non-crystalline In-Ga oxide of metal composition In:Ga = 1:5, O atom (bonded to 1 In and 2 Ga; 2.41 Å from the defect) at an O vacancy with two H 4.2 and 7.2 Å away (charge +2; as one H on metal and a hydroxyl; the missing O was bonded to 3 Ga; the metals nearest to the vacant site are Ga at 1.9 Å, Ga at 2.2 Å, Ga at 2.3 Å, Ga at 3.0 Å and Ga at 3.0 Å) by HSE06 on r2SCAN geometries (remark: such values missed their lab check; a learned potential made the glass) => quadrupole coupling C_Q of ¹⁷O 4.68 MHz
amorphous multicomponent oxide with In, Ga and Zn cations in a mole ratio of 2:3:1, O atom (bonded to 3 Ga; 3.59 Å from the defect) at an O vacancy holding two H (charge 0; as two H on metals; the missing O was bonded to 2 In and 2 Ga; nearest metals Ga at 2.2 Å, In at 2.3 Å, In at 2.4 Å, Ga at 2.5 Å and In at 3.4 Å) by LAK on r2SCAN geometries (remark: such values missed their lab check; a learned potential made the glass) => quadrupole coupling C_Q of ¹⁷O 4.28 MHz
amorphous Ga-Zn oxide (Ga:Zn = 1:2), O atom (bonded to 1 Ga and 3 Zn; 3.72 Å from the defect) at an O vacancy (charge +2; the missing O was bonded to 1 Ga and 2 Zn; nearest metals Zn at 1.8 Å, Ga at 1.9 Å, Zn at 2.2 Å, Ga at 3.1 Å and Zn at 3.4 Å) by LAK on r2SCAN geometries (remark: such values missed their lab check; a learned potential made the glass; includes a lasting rearrangement of the glass) => quadrupole coupling C_Q of ¹⁷O 2.51 MHz
amorphous In-Ga-Zn oxide (In:Ga:Zn = 1:3:6), O atom (bonded to 3 Zn; 2.77 Å from the defect) at an O vacancy holding one H (charge -1; as H on metal; the missing O was bonded to 4 Zn; nearest metals Zn at 1.6 Å, Zn at 1.8 Å, Zn at 1.8 Å, Zn at 2.3 Å and Zn at 3.1 Å) by HSE06 on r2SCAN geometries (remark: such values missed their lab check; a learned potential made the glass; metals trap two of the electrons, and in HSE06 such forms are almost never as stable as charge +1) => quadrupole coupling C_Q of ¹⁷O 3.00 MHz
non-crystalline In-Ga oxide of metal composition In:Ga = 3:1, O atom (bonded to 3 In and 1 Ga; 2.55 Å from the defect) at interstitial H (charge -1; as H on metal; nearest metals In at 1.8 Å, In at 2.1 Å, In at 2.3 Å, In at 2.8 Å and In at 3.5 Å) by DFT-r2SCAN (remark: such values missed their lab check; a learned potential made the glass; usually not the lowest form at this charge) => quadrupole coupling C_Q of ¹⁷O 2.48 MHz, field-gradient asymmetry η 0.37
non-crystalline In-Zn oxide of metal composition In:Zn = 1:1, O atom (bonded to 3 In and 1 Zn; 3.10 Å from the defect) at an O vacancy holding two H (charge +2; as one H on metal and a hydroxyl; the missing O was bonded to 2 In and 2 Zn; nearest metals Zn at 1.9 Å, In at 2.1 Å, Zn at 2.6 Å, In at 3.0 Å and In at 3.6 Å) by HSE06 on r2SCAN geometries (remark: such values missed their lab check; a learned potential made the glass; the sign means little, as η is near 1) => quadrupole coupling C_Q of ¹⁷O 3.86 MHz
non-crystalline In-Ga oxide of metal composition In:Ga = 1:2, O atom (bonded to 3 Ga; 3.05 Å from the defect) at an O vacancy with one H 3.4 Å away (charge +1; as H on metal; the missing O was bonded to 1 In and 3 Ga; the metals nearest to the vacant site are Ga at 1.8 Å, Ga at 2.0 Å, Ga at 2.2 Å, In at 2.7 Å and Ga at 3.3 Å) by DFT-r2SCAN (remark: such values missed their lab check; a learned potential made the glass) => quadrupole coupling C_Q of ¹⁷O 5.32 MHz, field-gradient asymmetry η 0.30
amorphous multicomponent oxide with In, Ga and Zn cations in a mole ratio of 1:4:1, O atom (bonded to 1 In, 1 Ga and 1 Zn at 1.82 to 2.12 Å), defect-free, melt-quenched sample 5 by r2SCAN with semicore states (remark: such values missed their lab check; a learned potential made the glass) => quadrupole coupling C_Q of ¹⁷O 5.33 MHz
amorphous In-Zn oxide (In:Zn = 5:1), O atom (bonded to 3 In and 1 Zn; 2.83 Å from the defect) at interstitial H (charge -1; as H on metal; nearest metals Zn at 1.7 Å, In at 1.9 Å, In at 2.3 Å, In at 3.1 Å and In at 3.4 Å) by LAK on r2SCAN geometries (remark: such values missed their lab check; a learned potential made the glass; usually not the lowest form at this charge) => quadrupole coupling C_Q of ¹⁷O -1.68 MHz
non-crystalline Ga-Zn oxide of metal composition Ga:Zn = 5:1, O atom (bonded to 2 Ga and 1 Zn; 2.88 Å from the defect) (the higher in coupling of 2 such) at an O vacancy with one H 4.0 Å away (charge +1; as H on metal; the missing O was bonded to 3 Ga; the metals nearest to the vacant site are Ga at 1.7 Å, Ga at 2.1 Å, Ga at 2.4 Å, Ga at 3.0 Å and Ga at 3.4 Å) by LAK on r2SCAN geometries (remark: such values missed their lab check; a learned potential made the glass; includes a lasting rearrangement of the glass) => quadrupole coupling C_Q of ¹⁷O 5.70 MHz
non-crystalline In-Zn oxide of metal composition In:Zn = 1:2, O atom (bonded to 3 In; 2.99 Å from the defect) at interstitial H (charge -1; as a hydroxyl; nearest metals In at 2.4 Å, Zn at 2.5 Å, Zn at 2.5 Å, In at 2.6 Å and Zn at 3.4 Å) by DFT-r2SCAN (remark: such values missed their lab check; a learned potential made the glass; it may ionize in a larger cell; metals trap two of the electrons, and in HSE06 such forms are almost never as stable as charge +1) => quadrupole coupling C_Q of ¹⁷O 5.18 MHz, field-gradient asymmetry η 0.08
non-crystalline In-Zn oxide of metal composition In:Zn = 2:1, O atom (bonded to 3 In and 1 Zn; 3.62 Å from the defect) at interstitial H (charge +1; as a hydroxyl; nearest metals In at 2.6 Å, In at 2.7 Å, In at 2.8 Å, In at 2.9 Å and In at 3.0 Å) by DFT-r2SCAN (remark: such values missed their lab check; a learned potential made the glass) => quadrupole coupling C_Q of ¹⁷O 3.29 MHz, field-gradient asymmetry η 0.36
InGaZnO4 quenched into the amorphous state at 3 K ps⁻¹, O atom (bonded to 3 In and 1 Ga; 3.27 Å from the defect) at interstitial H (charge +1; as a hydroxyl; nearest metals Ga at 2.4 Å, Zn at 2.5 Å, In at 2.6 Å, In at 3.1 Å and Zn at 3.1 Å) by LAK on r2SCAN geometries (remark: such values missed their lab check; a learned potential made the glass) => quadrupole coupling C_Q of ¹⁷O 2.98 MHz
amorphous multicomponent oxide with In, Ga and Zn cations in a mole ratio of 1:1:2, O atom (bonded to 1 Ga and 2 Zn; 3.17 Å from the defect) at an O vacancy holding two H (charge 0; as two H on metals; the missing O was bonded to 1 Ga and 2 Zn; nearest metals Ga at 1.9 Å, Zn at 1.9 Å, Zn at 2.1 Å, Zn at 3.1 Å and Ga at 3.3 Å) by HSE06 on r2SCAN geometries (remark: such values missed their lab check; a learned potential made the glass) => quadrupole coupling C_Q of ¹⁷O 4.91 MHz
non-crystalline In-Zn oxide of metal composition In:Zn = 1:5, O atom (bonded to 4 Zn; 3.34 Å from the defect) at an O vacancy (charge 0; the missing O was bonded to 2 In and 2 Zn; nearest metals In at 1.7 Å, Zn at 1.9 Å, Zn at 2.1 Å, In at 2.9 Å and Zn at 3.2 Å) by HSE06 on r2SCAN geometries (remark: such values missed their lab check; a learned potential made the glass; it may ionize in a larger cell) => quadrupole coupling C_Q of ¹⁷O -2.10 MHz
amorphous multicomponent oxide with In, Ga and Zn cations in a mole ratio of 4:1:1, O atom (bonded to 3 In and 1 Zn; 3.49 Å from the defect) at an O vacancy holding one H (charge -1; as H on metal; the missing O was bonded to 3 In; nearest metals In at 2.0 Å, In at 2.1 Å, In at 2.3 Å, In at 3.1 Å and In at 3.3 Å) by HSE06 on r2SCAN geometries (remark: such values missed their lab check; a learned potential made the glass; metals trap two of the electrons, and in HSE06 such forms are almost never as stable as charge +1; includes a lasting rearrangement of the glass; the sign means little, as η is near 1) => quadrupole coupling C_Q of ¹⁷O -3.36 MHz